DFT results

We ran optB88-vdW on a neutral Si vacancy defect ($\mathrm{Vac_{Si}}$) (site 3 of 8) in SnGe$_3$Si$_8$ (#156) (36-atom cell, from the pure elements) (remark: doubtful: it includes the strain energy of another functional's geometry) and found that its formation energy is 0.6 eV. When neutral Br on the I site ($\mathrm{Br_{I}}$) (next to 2 Cs and 4 Rb) in Cs$_3$Rb$_2$Br$_2$I$_3$ (#139) (30-atom cell, from the pure elements) is calculated with rVV10 (remark: doubtful: it includes the strain energy of another functional's geometry), the formation energy is -0.4 eV. When a neutral La vacancy defect ($\mathrm{Vac_{La}}$) in a sheet of LaTe$_3$ (32-atom cell, Te-rich) is calculated with rev-vdW-DF2 (remark: doubtful: it includes the strain energy of another functional's geometry), the formation energy is 2.0 eV. We ran r2SCAN on a neutral Ir-on-In antisite (12-fold site) in LaIrIn5 (P4/mmm) (28-atom cell, from the pure elements) (remark: doubtful: it includes the strain energy of another functional's geometry) and found that its formation energy is 1.2 eV. We ran PBEsol on neutral Ir on the As site ($\mathrm{Ir_{As}}$) in IrNiAs (#129) (24-atom cell, from the pure elements) and found that its formation energy is 3.1 eV. We ran SevenNet-0+D3(BJ) (machine-learned potential) on a neutral Sn vacancy defect ($\mathrm{Vac_{Sn}}$) (site 2 of 2) in HfSnO$_4$ (#8) (36-atom cell, from the pure elements) and found that its formation energy is 11.1 eV. When a neutral Na vacancy defect ($\mathrm{Vac_{Na}}$) in NaAg$_2$SbS$_4$ (#121) (32-atom cell, from the pure elements) is calculated with PBE (remark: doubtful), the formation energy is 2.9 eV. When a neutral O interstitial in Ge5SiN8 (I-4) (28-atom cell, from the pure elements) is calculated with PBEsol, the formation energy is 1.0 eV.